[DFT-r2SCAN] PrNi4B in P6/mmm, (10-11) face, half a layer of Pr termination above Ni: WF = 3.47 eV
[DFT-HSE06] Ca3Ga2P4 in C2/c, antisite calcium on the gallium sublattice (Ca_Ga): acceptor ionization energy (0/-) = 0.01 eV, charge-state transition level (0/-) under the CBM = 1.67 eV
[DFT-HSE06] 2H-AlN, hafnium-nitrogen pair (Hf_Al–N_i): total magnetization for charge state q = +1 = 1 Bohr magnetons, total magnetization for charge state q = 0 = 0 Bohr magnetons, total magnetization for charge state q = -2 = 0 Bohr magnetons
[DFT-r2SCAN] CoCu3Al4 in P4/mmm, (1 0 4) face, CoCu3Al4 termination above CoCu3Al4: magnetization integrated within the sphere around each topmost Co atom = 0.99 Bohr magnetons